Computed values

compound  space group  system  functional  volume [Å^3/atom]
LaZn3In  I4mm  -  SevenNet-l3i5 (machine-learned potential)  21.8
TiNb2CN2  P-3m1  -  AM05  10.3
Pt3Se4Te2  P3m1  +1.6% uniaxial strain along [11-20]  rVV10  23.3
Zr8HfTiGa2  I4/mmm  -  DFT-HSE06  21.4